Relaxed structures from a DFT study of As substituting for Si at the coincidence interface of Pnma NiSi(010) with Ta-terminated WC-type TaN(0001)

They can include metastable forms and reference structures, such as a clean host or a free molecule. Learned potentials proposed many of the starting structures, and made any amorphous part.

A periodic cell (AsN57Ni72Si71Ta76), relaxed in r2SCAN with the first 58 atoms held:
277
Lattice="5.1101 5.5699 0 -15.3303 11.1397 0 -0.7997 1.3897 23.2833" pbc="T T T"
Ni -5.706 10.782 0.133
Si 3.203 4.311 0.188
Ni 1.537 6.147 0.25
Si -11.714 9.911 0.244
Ni -13.407 11.469 0.21
Si -9.02 13.521 0.212
Ni -1.057 0.913 0.331
Si 0.641 2.353 0.281
Si -1.726 4.547 0.31
Si -9.802 7.371 0.289
Si -7.123 8.72 0.261
Ni -8.191 11.133 0.304
Ni -10.764 12.067 0.304
Ni -5.947 6.6 0.428
Ni -0.877 6.773 0.406
Si -4.217 8.342 0.368
Si -1.801 9.191 0.352
Ni -3.2 11.145 0.428
Ni -3.438 6.082 0.469
Si 0.846 8.458 0.471
N -1.903 2.437 19.924
N 2.139 5.364 19.903
N 0.242 7.666 19.917
N -12.416 11.509 19.925
N -9.488 11.824 19.906
N -6.497 12.125 19.926
N -14.309 13.854 19.919
N -11.359 14.149 19.904
N -8.415 14.457 19.9
N -10.294 16.795 19.917
N -3.801 4.75 19.964
N -0.84 5.051 19.951
N -5.695 7.109 19.98
N -2.747 7.384 19.996
N -10.554 9.184 19.959
N -7.588 9.476 19.951
N -4.634 9.766 19.971
N -1.7 10.045 20.001
N -3.565 12.411 19.983
Ta 1.862 7.042 21.324
Ta -7.904 11.197 21.326
Ta -9.766 13.466 21.331
Ta -0.34 1.745 21.382
Ta 0.819 4.392 21.363
Ta -4.139 6.348 21.449
Ta -1.116 6.737 21.421
Ta -5.986 8.781 21.414
Ta -0.087 9.301 21.376
Ta -4.951 11.445 21.409
Ta -12.706 13.131 21.354
Ta -6.839 13.784 21.362
Ta -11.604 15.769 21.408
Ta -8.736 16.132 21.385
Ta -2.147 4.115 21.474
Ta -7.13 6.185 21.466
Ta -8.928 8.512 21.467
Ta -3.072 9.076 21.471
Ta -10.824 10.837 21.452
Ni -10.799 14.221 1.744
Si -9.954 16.372 1.75
Si -7.136 12.46 1.815
Si -12.503 12.711 1.827
Ni -0.776 3.146 1.945
Ni 1.779 3.715 1.893
Si 0.142 5.341 1.931
Si 2.62 7.216 1.949
Si -9.843 10.751 1.92
Ni -8.216 14.824 1.861
Ni -10.764 8.619 1.971
Ni -3.25 3.898 2.142
Si -4.979 5.383 2.103
Si -7.452 6.958 2.128
Ni -5.75 8.605 2.128
Si -2.354 7.155 2.158
Ni -0.654 8.701 2.224
Ni -8.22 9.204 2.2
Si -4.843 10.79 2.187
Ni -3.187 9.304 2.259
Si 3.489 4.314 3.448
Ni -0.758 0.94 3.45
Si 0.933 2.438 3.544
Ni -13.49 11.397 3.505
Ni -10.902 12.097 3.491
Si -9.213 13.598 3.499
Ni 1.798 5.865 3.613
Si -11.783 9.9 3.571
Ni -8.345 11.411 3.634
Si -1.595 4.41 3.699
Si -9.286 7.982 3.733
Ni -3.314 5.883 3.807
Ni -0.733 6.569 3.753
Si 0.956 8.08 3.778
Si -6.687 9.852 3.807
Ni -5.843 12.061 3.769
Ni -5.866 6.536 3.884
Si -4.208 8.056 3.86
Si -1.592 9.933 3.87
Ni -3.305 11.388 3.866
Ni -10.858 14.206 5.146
Si -10.001 16.39 5.133
Ni -0.608 3.075 5.237
Ni 1.94 3.727 5.211
Si 2.827 7.136 5.231
Si -10.014 10.828 5.228
Si -12.528 12.682 5.156
Ni -8.314 14.88 5.212
Si 0.278 5.257 5.325
Ni -10.895 8.633 5.33
Si -7.475 12.701 5.311
Ni -3.165 3.765 5.411
Ni -8.347 9.29 5.374
Si -4.878 5.258 5.508
Si -7.467 7.114 5.521
Si -2.317 7.144 5.453
Ni -0.623 8.648 5.487
Ni -3.214 9.299 5.521
Si -4.931 10.792 5.486
Ni -5.782 8.623 5.564
Ni -0.69 0.964 6.814
Ni -13.501 11.434 6.827
Si 0.956 2.506 6.924
Ni 1.925 5.855 6.918
Ni -8.49 11.431 6.942
Ni -10.982 12.108 6.886
Si -9.319 13.651 6.88
Si -11.786 15.424 6.876
Si -1.474 4.363 6.977
Ni -0.62 6.538 7.024
Si -9.378 8.01 7.044
Si -11.823 9.904 6.964
Ni -3.223 5.825 7.106
Si 1.063 8.042 7.091
Ni -3.321 11.367 7.141
Ni -5.95 12.099 7.085
Ni -5.846 6.505 7.203
Si -4.144 8.023 7.218
Si -6.85 9.9 7.155
Si -1.603 9.864 7.215
Si -10.018 16.446 8.444
Ni -8.338 14.944 8.532
Ni 1.997 3.708 8.564
Si 3.005 7.059 8.595
Si -10.05 10.899 8.611
Si -12.55 12.645 8.553
Si -7.664 12.737 8.624
Ni -10.843 14.208 8.596
Ni -0.491 3.241 8.655
Ni -3.011 3.728 8.679
Si 0.5 5.397 8.725
Si -2.151 6.99 8.713
Ni -8.479 9.2 8.692
Si -4.951 10.893 8.739
Si -4.804 5.183 8.789
Si -7.545 7.104 8.815
Ni -11.035 8.638 8.785
Ni -0.49 8.571 8.79
Ni -5.86 8.65 8.769
Ni -3.192 9.289 8.869
Ni -13.66 11.485 10.171
Ni -3.171 5.601 10.41
Ni 2.274 5.61 10.411
Ni -5.883 6.507 10.379
Ni -11.118 12.146 10.36
Si 0.85 2.592 10.473
Si -1.088 4.69 10.529
Si -9.758 7.661 10.496
Si -12.067 9.942 10.517
Ni -6.509 11.994 10.514
Si -12.08 14.568 10.496
Si -9.492 14.735 10.49
Ni -1.758 2.464 10.638
Si 4.49 6.007 10.589
Ni 0.108 6.684 10.578
As -4.275 7.976 10.62
Si -7.355 9.72 10.621
Si -1.446 9.979 10.62
Ni -3.209 11.486 10.557
Si -8.831 12.177 10.645
Si 1.151 8.772 10.66
Ni -9.738 9.94 10.7
Ni -2.038 7.836 10.764
Ni -5.109 10.025 10.754
Ta -12.735 13.176 12.633
Ta 0.719 4.401 12.652
Ta 1.792 6.99 12.699
Ta -13.794 10.526 12.691
Ta -9.752 13.482 12.728
Ta -6.711 13.81 12.663
Ta -11.652 15.833 12.732
Ta -0.355 1.762 12.788
Ta -2.31 4.084 12.762
Ta -7.033 6.114 12.782
Ta -4.102 6.424 12.783
Ta -1.191 6.633 12.782
Ta -8.826 8.517 12.777
Ta -5.979 8.763 12.785
Ta -3.067 9.16 12.762
Ta -0.126 9.326 12.779
Ta -10.806 10.91 12.769
Ta -7.836 11.172 12.788
Ta -4.906 11.491 12.772
N -1.95 2.411 14.191
N 1.019 2.729 14.172
N -3.86 4.762 14.236
N -0.882 5.032 14.205
N 2.088 5.356 14.16
N -8.636 6.835 14.237
N -5.69 7.109 14.248
N -2.768 7.413 14.22
N 0.185 7.666 14.199
N -10.509 9.191 14.183
N -7.538 9.478 14.239
N -4.643 9.779 14.228
N -1.696 10.052 14.244
N -12.426 11.512 14.163
N -9.439 11.821 14.215
N -6.477 12.132 14.207
N -11.367 14.152 14.157
N -8.361 14.459 14.162
N -10.274 16.791 14.186
Ta -0.331 1.739 15.618
Ta -2.224 4.073 15.636
Ta 0.742 4.373 15.593
Ta -1.15 6.712 15.643
Ta 1.813 7.01 15.607
Ta -8.922 8.498 15.647
Ta -10.811 10.841 15.621
Ta -7.844 11.142 15.639
Ta -12.702 13.177 15.586
Ta -9.736 13.48 15.605
Ta -6.769 13.781 15.604
Ta -11.628 15.811 15.602
Ta -8.663 16.113 15.599
Ta -7.054 6.144 15.671
Ta -4.102 6.426 15.662
Ta -5.971 8.785 15.662
Ta -3.028 9.069 15.66
Ta -0.074 9.35 15.652
Ta -4.891 11.431 15.652
N 2.094 5.351 17.042
N -12.426 11.518 17.045
N -14.307 13.862 17.043
N -11.354 14.154 17.037
N -8.388 14.457 17.042
N -10.274 16.788 17.048
N -1.939 2.424 17.061
N -3.827 4.762 17.095
N -0.866 5.054 17.073
N -5.703 7.114 17.111
N -2.754 7.405 17.104
N 0.206 7.695 17.076
N -10.541 9.182 17.067
N -7.58 9.471 17.089
N -4.624 9.76 17.102
N -1.676 10.044 17.11
N -9.466 11.816 17.058
N -6.501 12.12 17.07
N -3.546 12.405 17.102
Ta -0.326 1.745 18.495
Ta -2.207 4.083 18.532
Ta 0.753 4.378 18.496
Ta -1.137 6.715 18.531
Ta 1.83 7.015 18.489
Ta -8.934 8.497 18.541
Ta -5.977 8.78 18.545
Ta -0.061 9.353 18.532
Ta -10.822 10.835 18.515
Ta -7.859 11.134 18.503
Ta -4.9 11.426 18.536
Ta -12.703 13.177 18.483
Ta -9.747 13.477 18.479
Ta -6.783 13.778 18.504
Ta -11.625 15.815 18.491
Ta -8.667 16.112 18.493
Ta -7.055 6.139 18.562
Ta -4.095 6.423 18.556
Ta -3.02 9.065 18.562

A periodic cell (AsN57Ni72Si71Ta76), relaxed in r2SCAN with the first 58 atoms held:
277
Lattice="5.1101 5.5699 0 -15.3303 11.1397 0 -0.7997 1.3897 23.2833" pbc="T T T"
Ni -5.706 10.782 0.133
Si 3.203 4.311 0.188
Ni 1.537 6.147 0.25
Si -11.714 9.911 0.244
Ni -13.407 11.469 0.21
Si -9.02 13.521 0.212
Ni -1.057 0.913 0.331
Si 0.641 2.353 0.281
Si -1.726 4.547 0.31
Si -9.802 7.371 0.289
Si -7.123 8.72 0.261
Ni -8.191 11.133 0.304
Ni -10.764 12.067 0.304
Ni -5.947 6.6 0.428
Ni -0.877 6.773 0.406
Si -4.217 8.342 0.368
Si -1.801 9.191 0.352
Ni -3.2 11.145 0.428
Ni -3.438 6.082 0.469
Si 0.846 8.458 0.471
N -1.903 2.437 19.924
N 2.139 5.364 19.903
N 0.242 7.666 19.917
N -12.416 11.509 19.925
N -9.488 11.824 19.906
N -6.497 12.125 19.926
N -14.309 13.854 19.919
N -11.359 14.149 19.904
N -8.415 14.457 19.9
N -10.294 16.795 19.917
N -3.801 4.75 19.964
N -0.84 5.051 19.951
N -5.695 7.109 19.98
N -2.747 7.384 19.996
N -10.554 9.184 19.959
N -7.588 9.476 19.951
N -4.634 9.766 19.971
N -1.7 10.045 20.001
N -3.565 12.411 19.983
Ta 1.862 7.042 21.324
Ta -7.904 11.197 21.326
Ta -9.766 13.466 21.331
Ta -0.34 1.745 21.382
Ta 0.819 4.392 21.363
Ta -4.139 6.348 21.449
Ta -1.116 6.737 21.421
Ta -5.986 8.781 21.414
Ta -0.087 9.301 21.376
Ta -4.951 11.445 21.409
Ta -12.706 13.131 21.354
Ta -6.839 13.784 21.362
Ta -11.604 15.769 21.408
Ta -8.736 16.132 21.385
Ta -2.147 4.115 21.474
Ta -7.13 6.185 21.466
Ta -8.928 8.512 21.467
Ta -3.072 9.076 21.471
Ta -10.824 10.837 21.452
Ni -10.797 14.223 1.742
Si -9.951 16.372 1.748
Si -7.131 12.461 1.812
Si -12.501 12.715 1.824
Ni -0.775 3.15 1.946
Ni 1.78 3.72 1.892
Si 0.143 5.345 1.931
Si 2.62 7.219 1.949
Si -9.841 10.752 1.919
Ni -8.213 14.826 1.859
Ni -10.762 8.621 1.971
Ni -3.251 3.902 2.143
Si -4.98 5.386 2.104
Si -7.454 6.96 2.126
Ni -5.75 8.608 2.127
Si -2.359 7.161 2.155
Ni -0.657 8.705 2.221
Ni -8.219 9.206 2.2
Si -4.844 10.793 2.186
Ni -3.188 9.308 2.259
Ni -0.753 0.944 3.445
Si 3.491 4.319 3.445
Si 0.936 2.445 3.544
Ni -13.485 11.403 3.501
Ni -10.898 12.101 3.489
Si -9.208 13.599 3.497
Ni 1.799 5.873 3.616
Si -11.779 9.903 3.569
Ni -8.341 11.414 3.631
Si -1.593 4.421 3.698
Ni -0.738 6.578 3.749
Si -9.283 7.985 3.734
Ni -3.316 5.893 3.808
Si 0.948 8.085 3.774
Si -6.685 9.854 3.808
Ni -5.842 12.065 3.767
Ni -5.868 6.543 3.882
Si -4.21 8.066 3.863
Si -1.595 9.937 3.871
Ni -3.307 11.39 3.866
Si -12.522 12.691 5.15
Ni -10.852 14.211 5.141
Si -9.993 16.391 5.124
Ni -0.6 3.091 5.24
Ni 1.942 3.74 5.21
Si 2.837 7.161 5.214
Si -10.008 10.83 5.225
Ni -8.307 14.881 5.208
Si 0.271 5.277 5.332
Ni -10.891 8.636 5.328
Si -7.469 12.701 5.311
Ni -3.176 3.78 5.395
Ni -8.344 9.292 5.377
Si -4.889 5.271 5.51
Si -7.471 7.114 5.522
Si -2.318 7.154 5.455
Ni -0.629 8.661 5.494
Ni -3.218 9.305 5.532
Si -4.931 10.8 5.489
Ni -5.785 8.629 5.565
Ni -0.674 0.973 6.8
Ni -13.492 11.434 6.818
Si 0.978 2.498 6.913
Ni 1.952 5.894 6.878
Ni -8.483 11.433 6.941
Ni -10.975 12.113 6.881
Si -9.312 13.655 6.878
Si -11.78 15.429 6.868
Si -1.513 4.369 6.954
Ni -0.642 6.574 7.035
Si -9.376 8.011 7.046
Si -11.815 9.907 6.959
Ni -3.236 5.84 7.101
Si 1.056 8.087 7.102
Ni -5.949 12.099 7.091
Ni -5.854 6.517 7.204
Si -4.168 8.045 7.233
Si -6.845 9.895 7.166
Si -1.608 9.884 7.225
Ni -3.331 11.375 7.155
Si -10.013 16.451 8.436
Si -12.532 12.637 8.548
Ni -8.331 14.948 8.527
Ni -0.485 3.255 8.635
Ni 2.017 3.682 8.565
Si 3.049 7.108 8.578
Si -10.041 10.903 8.609
Si -7.656 12.741 8.625
Ni -10.833 14.217 8.595
Ni -3.007 3.764 8.693
As 0.541 5.437 8.747
Si -2.249 7.086 8.704
Ni -8.471 9.203 8.689
Si -4.808 5.235 8.819
Si -7.535 7.105 8.833
Ni -11.027 8.646 8.778
Ni -5.853 8.637 8.809
Ni -0.514 8.615 8.809
Si -4.972 10.888 8.759
Ni -3.227 9.302 8.899
Ni -13.645 11.48 10.161
Ni -3.195 5.665 10.414
Ni -5.877 6.551 10.433
Ni -11.107 12.149 10.36
Si 0.843 2.59 10.483
Ni 2.328 5.622 10.451
Si -9.77 7.671 10.501
Si -12.054 9.941 10.517
Ni -6.493 11.971 10.511
Si -12.069 14.553 10.507
Si -9.478 14.733 10.488
Ni -1.738 2.478 10.642
Si -1.128 4.719 10.572
Si 4.525 6.014 10.599
Si -4.235 7.959 10.594
Si -7.322 9.703 10.614
Si -1.463 10.003 10.62
Ni -3.217 11.505 10.572
Si -8.816 12.178 10.644
Ni 0.14 6.709 10.654
Si 1.17 8.8 10.668
Ni -9.722 9.946 10.698
Ni -2.029 7.855 10.773
Ni -5.06 9.978 10.762
Ta -12.733 13.172 12.636
Ta 0.72 4.398 12.652
Ta 1.802 6.99 12.71
Ta -13.799 10.528 12.689
Ta -9.752 13.479 12.726
Ta -6.712 13.803 12.661
Ta -11.648 15.832 12.738
Ta -0.354 1.765 12.802
Ta -2.317 4.078 12.779
Ta -7.03 6.112 12.787
Ta -4.108 6.421 12.774
Ta -1.203 6.627 12.785
Ta -8.821 8.509 12.774
Ta -5.966 8.749 12.771
Ta -3.073 9.153 12.754
Ta -0.129 9.318 12.78
Ta -10.805 10.906 12.768
Ta -7.835 11.162 12.782
Ta -4.904 11.481 12.77
N -1.949 2.408 14.204
N 1.02 2.727 14.177
N -3.863 4.759 14.24
N -0.883 5.031 14.212
N 2.089 5.353 14.165
N -8.638 6.831 14.236
N -5.69 7.106 14.245
N -2.773 7.414 14.217
N 0.186 7.661 14.2
N -10.509 9.187 14.18
N -7.538 9.473 14.237
N -4.644 9.773 14.221
N -1.696 10.047 14.245
N -12.426 11.509 14.163
N -9.439 11.819 14.212
N -6.478 12.128 14.203
N -11.367 14.15 14.159
N -8.362 14.457 14.159
N -10.272 16.79 14.192
Ta -0.33 1.738 15.624
Ta -2.226 4.072 15.642
Ta 0.742 4.372 15.595
Ta -1.152 6.71 15.644
Ta 1.812 7.008 15.613
Ta -8.923 8.495 15.645
Ta -10.811 10.838 15.62
Ta -7.844 11.139 15.636
Ta -4.892 11.428 15.649
Ta -12.702 13.175 15.588
Ta -9.735 13.477 15.604
Ta -6.769 13.778 15.601
Ta -11.628 15.809 15.605
Ta -8.662 16.111 15.599
Ta -7.054 6.141 15.67
Ta -4.104 6.425 15.661
Ta -5.973 8.783 15.659
Ta -3.029 9.067 15.658
Ta -0.076 9.349 15.652
N 2.094 5.349 17.045
N -12.426 11.517 17.046
N -14.306 13.861 17.046
N -11.353 14.152 17.038
N -8.387 14.455 17.042
N -1.94 2.423 17.065
N -3.829 4.761 17.096
N -0.866 5.054 17.076
N -5.704 7.113 17.11
N -2.755 7.404 17.104
N 0.205 7.694 17.078
N -10.542 9.18 17.066
N -7.581 9.47 17.087
N -4.625 9.758 17.1
N -1.677 10.043 17.11
N -9.466 11.814 17.057
N -6.502 12.118 17.069
N -3.547 12.404 17.101
N -10.273 16.787 17.05
Ta -0.326 1.744 18.497
Ta -2.208 4.082 18.534
Ta 0.753 4.377 18.497
Ta -1.138 6.715 18.531
Ta 1.83 7.015 18.49
Ta -8.934 8.497 18.54
Ta -5.977 8.779 18.544
Ta -0.062 9.353 18.533
Ta -10.821 10.834 18.515
Ta -7.859 11.133 18.502
Ta -4.9 11.425 18.535
Ta -12.702 13.176 18.484
Ta -9.747 13.476 18.478
Ta -6.783 13.776 18.503
Ta -11.625 15.814 18.492
Ta -8.667 16.11 18.493
Ta -7.056 6.139 18.562
Ta -4.096 6.423 18.556
Ta -3.02 9.064 18.561

A periodic cell (AsN57Ni72Si71Ta76), relaxed in r2SCAN with the first 58 atoms held:
277
Lattice="5.1101 5.5699 0 -15.3303 11.1397 0 -0.7997 1.3897 23.2833" pbc="T T T"
Ni -5.706 10.782 0.133
Si 3.203 4.311 0.188
Ni 1.537 6.147 0.25
Si -11.714 9.911 0.244
Ni -13.407 11.469 0.21
Si -9.02 13.521 0.212
Ni -1.057 0.913 0.331
Si 0.641 2.353 0.281
Si -1.726 4.547 0.31
Si -9.802 7.371 0.289
Si -7.123 8.72 0.261
Ni -8.191 11.133 0.304
Ni -10.764 12.067 0.304
Ni -5.947 6.6 0.428
Ni -0.877 6.773 0.406
Si -4.217 8.342 0.368
Si -1.801 9.191 0.352
Ni -3.2 11.145 0.428
Ni -3.438 6.082 0.469
Si 0.846 8.458 0.471
N -1.903 2.437 19.924
N 2.139 5.364 19.903
N 0.242 7.666 19.917
N -12.416 11.509 19.925
N -9.488 11.824 19.906
N -6.497 12.125 19.926
N -14.309 13.854 19.919
N -11.359 14.149 19.904
N -8.415 14.457 19.9
N -10.294 16.795 19.917
N -3.801 4.75 19.964
N -0.84 5.051 19.951
N -5.695 7.109 19.98
N -2.747 7.384 19.996
N -10.554 9.184 19.959
N -7.588 9.476 19.951
N -4.634 9.766 19.971
N -1.7 10.045 20.001
N -3.565 12.411 19.983
Ta 1.862 7.042 21.324
Ta -7.904 11.197 21.326
Ta -9.766 13.466 21.331
Ta -0.34 1.745 21.382
Ta 0.819 4.392 21.363
Ta -4.139 6.348 21.449
Ta -1.116 6.737 21.421
Ta -5.986 8.781 21.414
Ta -0.087 9.301 21.376
Ta -4.951 11.445 21.409
Ta -12.706 13.131 21.354
Ta -6.839 13.784 21.362
Ta -11.604 15.769 21.408
Ta -8.736 16.132 21.385
Ta -2.147 4.115 21.474
Ta -7.13 6.185 21.466
Ta -8.928 8.512 21.467
Ta -3.072 9.076 21.471
Ta -10.824 10.837 21.452
Ni -10.801 14.22 1.747
Si -7.133 12.455 1.815
Si -12.505 12.71 1.829
Si -9.954 16.372 1.752
Ni -0.777 3.147 1.946
Ni 1.778 3.715 1.894
Si 0.142 5.342 1.931
Si -9.846 10.749 1.92
Ni -8.218 14.822 1.864
Si 2.619 7.216 1.951
Ni -10.767 8.617 1.974
Ni -3.249 3.898 2.143
Si -4.978 5.382 2.103
Si -7.453 6.956 2.127
Ni -5.751 8.6 2.129
Si -2.355 7.154 2.158
Ni -0.654 8.7 2.223
Ni -8.224 9.2 2.198
Si -4.846 10.786 2.188
Ni -3.186 9.302 2.257
Ni -0.76 0.941 3.453
Si 0.929 2.441 3.547
Si 3.485 4.315 3.45
Ni -13.493 11.398 3.51
Ni -10.906 12.092 3.497
Si -9.217 13.59 3.499
Ni 1.796 5.868 3.616
Si -11.788 9.896 3.574
Ni -8.347 11.405 3.632
Si -1.595 4.412 3.701
Si -9.286 7.976 3.733
Ni -3.313 5.882 3.809
Ni -0.733 6.571 3.753
Si 0.954 8.084 3.781
Si -6.689 9.845 3.807
Ni -5.846 12.055 3.772
Ni -5.864 6.534 3.882
Si -4.204 8.055 3.861
Si -1.591 9.929 3.872
Ni -3.303 11.382 3.862
Ni -10.861 14.205 5.149
Si -10.008 16.387 5.133
Ni -0.612 3.082 5.244
Ni 1.935 3.733 5.215
Si 2.822 7.14 5.236
Si -10.013 10.819 5.229
Si -12.532 12.688 5.157
Ni -8.323 14.867 5.213
Si 0.274 5.269 5.337
Ni -10.899 8.622 5.325
Si -7.481 12.685 5.319
Ni -3.166 3.766 5.418
Ni -8.347 9.283 5.377
Si -4.88 5.257 5.509
Si -7.467 7.104 5.517
Si -2.314 7.14 5.456
Ni -0.624 8.649 5.493
Ni -3.211 9.292 5.531
Si -4.921 10.78 5.477
Ni -5.78 8.614 5.561
Ni -0.694 0.97 6.813
Ni -13.508 11.434 6.817
Si 0.949 2.514 6.928
Ni 1.92 5.866 6.931
Si -11.848 9.887 6.947
Ni -10.991 12.098 6.887
Si -9.334 13.641 6.891
Si -11.792 15.431 6.878
Si -1.478 4.374 6.983
Ni -0.629 6.55 7.045
Si -9.367 7.999 7.041
Ni -8.492 11.409 6.963
Ni -3.228 5.828 7.104
Si 1.055 8.057 7.109
Ni -5.928 12.081 7.067
Ni -5.848 6.503 7.197
Si -4.151 8.023 7.234
Si -6.835 9.881 7.16
Si -1.602 9.865 7.223
Ni -3.321 11.361 7.15
Si -10.013 16.454 8.434
Si -12.566 12.654 8.541
Ni -8.341 14.93 8.539
Ni 1.992 3.715 8.57
Si 3.003 7.073 8.599
Si -10.107 10.807 8.564
Si -7.628 12.736 8.562
Ni -10.85 14.22 8.601
Ni -0.493 3.257 8.661
Ni -3.012 3.753 8.695
Si 0.495 5.406 8.739
Si -2.204 7.027 8.728
Ni -8.46 9.2 8.683
Si -4.957 10.86 8.744
Si -4.812 5.22 8.811
Si -7.531 7.091 8.827
Ni -11.027 8.613 8.776
Ni -5.841 8.616 8.802
Ni -0.502 8.586 8.807
Ni -3.212 9.279 8.899
Ni -13.66 11.494 10.177
Ni -11.158 12.095 10.325
Ni 2.278 5.609 10.415
Ni -3.22 5.651 10.424
Ni -5.874 6.538 10.43
Si 0.849 2.595 10.475
Si -1.134 4.729 10.519
Si -9.749 7.664 10.496
Si -12.071 9.913 10.527
Ni -6.458 11.961 10.476
Si -12.081 14.566 10.5
Si -9.522 14.853 10.499
Ni -1.757 2.482 10.642
Si 4.484 6.03 10.589
Ni 0.122 6.688 10.588
Si -4.234 7.95 10.592
Si -7.301 9.617 10.615
Si -1.457 9.99 10.621
Ni -3.21 11.49 10.569
As -8.835 12.239 10.646
Si 1.146 8.78 10.664
Ni -9.719 9.93 10.696
Ni -2.033 7.847 10.778
Ni -5.058 9.969 10.759
Ta -12.733 13.178 12.635
Ta 0.719 4.406 12.651
Ta 1.793 6.995 12.701
Ta -13.797 10.534 12.705
Ta -9.755 13.509 12.728
Ta -6.703 13.814 12.669
Ta -11.652 15.842 12.734
Ta -0.355 1.769 12.792
Ta -2.308 4.085 12.763
Ta -7.027 6.113 12.786
Ta -4.102 6.425 12.777
Ta -1.192 6.636 12.782
Ta -8.815 8.507 12.773
Ta -5.961 8.745 12.776
Ta -3.071 9.158 12.753
Ta -0.125 9.328 12.782
Ta -10.815 10.903 12.771
Ta -7.829 11.165 12.766
Ta -4.904 11.48 12.769
N -1.95 2.413 14.195
N 1.022 2.732 14.172
N -3.857 4.762 14.237
N -0.882 5.035 14.206
N 2.087 5.358 14.161
N -8.637 6.832 14.236
N -5.687 7.107 14.247
N -2.768 7.416 14.216
N 0.186 7.667 14.2
N -10.508 9.191 14.183
N -7.536 9.479 14.232
N -4.64 9.776 14.223
N -1.695 10.051 14.245
N -12.423 11.514 14.168
N -9.439 11.824 14.206
N -6.477 12.127 14.204
N -11.365 14.155 14.158
N -8.362 14.463 14.167
N -10.274 16.796 14.191
Ta -0.33 1.742 15.62
Ta -2.224 4.075 15.637
Ta 0.743 4.376 15.593
Ta -1.15 6.713 15.642
Ta 1.813 7.011 15.609
Ta -8.922 8.497 15.644
Ta -10.809 10.841 15.62
Ta -7.843 11.141 15.631
Ta -4.891 11.429 15.649
Ta -12.701 13.179 15.587
Ta -9.734 13.48 15.604
Ta -6.768 13.78 15.603
Ta -11.628 15.813 15.604
Ta -8.662 16.115 15.604
Ta -7.053 6.143 15.67
Ta -4.101 6.426 15.661
Ta -5.971 8.785 15.66
Ta -3.027 9.07 15.658
Ta -0.073 9.351 15.652
N 2.094 5.352 17.043
N -12.424 11.519 17.047
N -14.306 13.864 17.044
N -11.352 14.155 17.037
N -8.387 14.457 17.043
N -10.274 16.79 17.05
N -1.939 2.425 17.062
N -3.827 4.762 17.095
N -0.866 5.056 17.073
N -5.703 7.115 17.11
N -2.753 7.405 17.104
N 0.206 7.695 17.076
N -10.54 9.181 17.066
N -7.58 9.472 17.085
N -4.624 9.76 17.1
N -1.676 10.044 17.11
N -9.465 11.816 17.056
N -6.502 12.118 17.068
N -3.546 12.405 17.101
Ta -0.326 1.745 18.496
Ta -2.207 4.083 18.532
Ta 0.753 4.378 18.496
Ta -1.137 6.716 18.531
Ta 1.83 7.016 18.489
Ta -8.934 8.497 18.54
Ta -5.977 8.78 18.543
Ta -0.061 9.353 18.532
Ta -10.821 10.835 18.515
Ta -7.859 11.133 18.501
Ta -4.9 11.426 18.535
Ta -12.702 13.178 18.483
Ta -9.747 13.477 18.478
Ta -6.783 13.777 18.503
Ta -11.625 15.815 18.491
Ta -8.666 16.112 18.494
Ta -7.055 6.139 18.562
Ta -4.095 6.424 18.555
Ta -3.02 9.065 18.561
